First-principles data

crystal; space group; theory; reflectance at 589 nm [%]; refractive index at 589 nm; extinction coefficient at 589 nm; refractive index at 193 nm; extinction coefficient at 193 nm
trigonal Ir2RuTiSi5; P3m1, trigonal; r2SCAN; 45.31; 2.840; 2.455; 2.604; 2.319